DFT results

Compound & Space group & System & Theory & Remark & Surface energy [J/m2] & lab value \\
\hline
La2O & P4/mmm, no. 123 & (110) surface plane & r2SCAN & - & 0.69 & - \\
(CO2)2(SO3) & P21, no. 4 & (113) surface plane & r2SCAN+rVV10 & - & 0.14 & - \\
Cu4MgBeSi2Te8 & P-4, no. 81 & (111) surface plane & r2SCAN+rVV10 & may be polar & 0.58 & - \\
Tl6SiCS7 & R3, no. 146 & (11-23) surface plane & r2SCAN+rVV10 & perhaps lowered by a distortion & 0.30 & - \\
MoB2 & R-3m, no. 166 & (20-25) surface plane & r2SCAN & - & 2.99 & - \\
Mo4Be3B5 & P63/mmc, no. 194 & (20-21) surface plane & LDA & - & 3.11 & - \\
Nb3CuC2S2 & P3m1, no. 156 & (10-14) surface plane & r2SCAN & - & 1.32 & - \\
MoHg7As7P6 & R3, no. 146 & (01-15) surface plane & r2SCAN+rVV10 & perhaps lowered by a distortion & 0.37 & - \\
CuAl2O4 & I41/amd, no. 141 & (110) surface plane & r2SCAN+U & - & 1.44 & - \\
Ho3Cu3AlSi2 & P-62m, no. 189 & (11-20) surface plane & r2SCAN & - & 1.57 & - \\
RhPO4 & C2/m & (110) surface & r2SCAN & - & 0.85 & - \\
Zn2SI2 & P3m1, no. 156 & (11-21) surface plane & r2SCAN+rVV10 & - & 0.19 & - \\
BaAu3Ga4 & P4/mmm & (201) surface & r2SCAN & - & 0.76 & - \\
ZrAsP & C2/m, no. 12 & (20-1) surface plane & r2SCAN & - & 0.84 & - \\
TiO2 & P21/m & (101) surface & r2SCAN & perhaps lowered by a distortion & 0.37 & TiO2 (rutile, P42/mnm): mean surface energy 2.2 J/m² (anhydrous surface) \\
AgInGeS4 & I-4, no. 82 & (100) surface plane & r2SCAN & - & 0.43 & - \\